Pca2₁ ZrO$_2$ with 6.25% Ce on the cation sites ((111) film at -1% biaxial strain, one quasi-random Zr30Ce2O64 cell, uniform polarization reversal with oxygen crossing the cation planes, through Pbcm) was studied in r2SCAN+rVV10, where its volume per cation at the transition state equals 33.39 Å3 and its calculated electronic band gap (at the transition state) equals 2.46 eV.

Within r2SCAN+rVV10, a nonpolar o-phase (Pbcn) Hf$_{0.5}$Zr$_{0.5}$O$_2$ (010) film with 6 layers of metal ions and vacuum on both sides (indexed on a 4.9 × 5.7 × 5.2 Å cell, Hf and Zr in alternate planes, bare) (remark: not checked against measurements) is found to have a CN_eff (cation layer 1 from the higher-E$_{vac}$ side) of 4.7, a CN_eff (cation layer 2 from the higher-E$_{vac}$ side) of 5.7, a CN_eff (cation layer 3 from the higher-E$_{vac}$ side) of 5.8, a CN_eff (cation layer 4 from the higher-E$_{vac}$ side) of 5.8, a CN_eff (cation layer 5 from the higher-E$_{vac}$ side) of 5.7 and a CN_eff (cation layer 6 from the higher-E$_{vac}$ side) of 4.7.

Ta2OsB2 (P4/mnc) (r2SCAN structure) was studied in r2SCAN + Boltzmann transport with a constant mean free path (remark: not checked against measurements), where its orbital contribution to the transverse MR ratio (3-axis avg., B·λ = 100 T·nm) equals 4.1 %, its orbital contribution to the transverse MR ratio (3-axis avg., B·λ = 1000 T·nm) equals 86 %, its longitudinal orbital MR (three-axis average, field × mean free path = 100 T nm) equals 2.2 % and its longitudinal orbital MR (three-axis average, field × mean free path = 1000 T nm) equals 33 %.

The band of the antisymmetric Ge-H stretch of GeH3 bonded to Si (one mode per cell) at the reacting site before the step GeH3* → GeH* + H2(g) (at two bonded surface atoms (Si-GeH3 and Si-H)) on otherwise hydrogen-covered silicon (110) face (1.3 nm² cell) was studied in PBEsol (remark: not checked against measurements; rough, from few k-points), where its IR intensity per cell summed over both in-plane directions equals 170 km/mol.

A substitutional Te impurity at the O site (Te$_\text{O}$) in baddeleyite (ZrO$_2$) (on the O site with 3 Zr neighbours at a mean 2.09 Å, net spin 0 μB at charge 0 and 1 μB at charge -1) was studied in r²SCAN (remark: such values missed their lab check), where its energy released on relaxing charge state 0 from the equilibrium geometry of charge state -1 to its own equals 0.67 eV, its S (q = 0, from the q = -1 geometry) equals 14, its accepting-mode phonon energy ħΩ for charge state 0, along the 0/-1 configuration coordinate equals 37 meV and its accepting-mode phonon energy ħΩ for charge state -1, along the 0/-1 configuration coordinate equals 29 meV.

An O atom (bonded to 4 In; 3.12 Å from the defect) at interstitial H (charge -1; as a hydroxyl; nearest metals In at 2.5 Å, In at 2.6 Å, In at 2.6 Å, In at 2.7 Å and In at 3.0 Å) in non-crystalline In-Zn oxide of metal composition In:Zn = 5:1 was studied in r²SCAN (remark: not checked against measurements; a learned potential made the glass; it may ionize in a larger cell; metals trap two of the electrons, and in HSE06 such forms are almost never as stable as charge +1; includes a lasting rearrangement of the glass; without the cell's charged background, about 0.2 eV higher per unit of positive charge; with the core hole its sign may differ), where its initial-state ΔBE(O 1s) vs. the O mean in the defect-free film equals 0.19 eV and its initial-state O 1s core-level shift (CLS) from the same atom's binding energy in the pristine structure equals -0.23 eV.

O vacancy with added F near the amorphous HfO$_2$/amorphous InGaZnO$_4$ interface (6.3 Å into the amorphous InGaZnO4 from interface 1) was studied in HSE06 (remark: one site in one model), where its total spin moment in charge state +1 equals 0.00 Bohr magnetons, its F–Ga bond length, the shortest bond of the F atom, in charge state +1 equals 1.864 Å and its atomic charge of F in the intrinsic atomic orbital basis, charge state +1 equals -0.50 e.

Within transition-state theory on r2SCAN+rVV10, the reaction OH* + Hhfac → hfac* + H2O (Hhfac = hexafluoroacetylacetone (enol)) on a-HfO$_2$ with a surface OH coverage of 6.7 per nm² (1.19 nm² cell, gas at 10 Pa) (remark: this method missed its lab check on sticking probabilities; one patch of a glass that a learned potential made; other bonds change too; with estimated vibrations) is found to have a common logarithm of the net per-site reaction rate in s⁻¹ at 150 °C, competition from other reactions ignored of 4.2, a common logarithm of the net per-site reaction rate in s⁻¹ at 250 °C, competition from other reactions ignored of 4.2, a common logarithm of the net per-site reaction rate in s⁻¹ at 350 °C, competition from other reactions ignored of 3.0 and a common logarithm of the net per-site reaction rate in s⁻¹ at 450 °C, competition from other reactions ignored of 2.5.